Computed values

| crystal | symmetry | system | theory | result | measured |
|---|---|---|---|---|---|
| Ta2MoN3 | P-6m2 | at 4 GPa | LDA | cell length a 2.876 Å; lattice parameter c 8.431 Å; density 13.74 g cm⁻³; nearest-neighbor distance averaged over all atoms 2.171 Å; average Mo-site bond length (6 nearest neighbors) 2.164 Å | - |
| Hf5Zr3N8 | #8 | - | PBEsol | cell length a 10.59 Å; b lattice parameter 3.192 Å; lattice parameter c 11.06 Å; density 11.53 g cm⁻³; nearest-neighbor distance averaged over all atoms 2.239 Å; lattice angle β of the conventional cell 100.1 deg | - |
| TaVO5 | #107 | - | PBE | cell length a 5.122 Å; lattice parameter c 9.191 Å; density 4.295 g cm⁻³; nearest-neighbor distance averaged over all atoms 1.809 Å; shortest center-to-vertex distance in the Ta coordination polyhedron 1.883 Å; maximum first-shell bond length around tantalum 1.932 Å | - |
| Co3NiSi8 | #65 | under 4 GPa | PBE | cell length a 7.550 Å; b lattice parameter 10.66 Å; lattice parameter c 3.762 Å; density 5.048 g cm⁻³; nearest-neighbor distance averaged over all atoms 2.297 Å | - |
| TbGdPd2Cd8 | #65 | - | PBE+U | cell length a 13.02 Å; b lattice parameter 19.86 Å; lattice parameter c 4.188 Å | - |
| Hf2TiC3 | #164 | - | PBE | cell length a 3.223 Å; lattice parameter c 7.858 Å; density 10.35 g cm⁻³; nearest-neighbor distance averaged over all atoms 2.264 Å | - |
| wurtzite ZnO | #186 | under 2 GPa | PBEsol | cell length a 3.223 Å; lattice parameter c 5.202 Å; density 5.774 g cm⁻³; nearest-neighbor distance averaged over all atoms 1.965 Å; shortest center-to-vertex distance in the Zn coordination polyhedron 1.965 Å; maximum first-shell bond length around zinc 1.972 Å | ZnO (P63mc) at ambient pressure: a = 3.25, c = 5.2 Å, density = 5.6 g/cm³ (pigment) |
| CaF2 | P42/mnm | +1.2% biaxial strain in the (001) plane | PBE | cell length a 5.298 Å; lattice parameter c 3.555 Å; density 2.598 g cm⁻³; nearest-neighbor distance averaged over all atoms 2.294 Å; shortest center-to-vertex distance in the Ca coordination polyhedron 2.294 Å; maximum first-shell bond length around calcium 2.296 Å | unstrained CaF2 (Fm-3m): density = 3.18 g/cm³ (natural) |
| HfZr2TiO8 | #38 | - | PBE | cell length a 3.569 Å; b lattice parameter 7.112 Å; lattice parameter c 10.55 Å; density 6.654 g cm⁻³; nearest-neighbor distance averaged over all atoms 2.008 Å; shortest center-to-vertex distance in the Zr coordination polyhedron 2.015 Å | - |
| Ga8P3NAs4 | #160 | - | PBEsol | cell length a 7.681 Å; lattice parameter c 18.87 Å; density 4.982 g cm⁻³; nearest-neighbor distance averaged over all atoms 2.263 Å; shortest center-to-vertex distance in the As coordination polyhedron 2.377 Å; maximum first-shell bond length around arsenic 2.475 Å | - |
| TaZn2 | #227 | -0.5% axial strain in the [111] direction | PBE | cell length a 7.092 Å; density 11.61 g cm⁻³; nearest-neighbor distance averaged over all atoms 2.646 Å; shortest center-to-vertex distance in the Zn coordination polyhedron 2.502 Å; maximum first-shell bond length around zinc 2.513 Å; average strain perpendicular to the loading direction 0.126 % | - |
| MoNbAl4 | #3 | under 7.5 GPa | PBE | cell length a 4.848 Å; b lattice parameter 6.830 Å; lattice parameter c 8.367 Å; density 5.337 g cm⁻³; nearest-neighbor distance averaged over all atoms 2.622 Å; shortest center-to-vertex distance in the Mo coordination polyhedron 2.593 Å | - |